First-principles data

We ran HSE06 on BeHgZn2S4 (space group R3m) and found that its frequency of the lowest Γ-point optical mode (negative values denote imaginary frequencies) is 32.61 cm-1.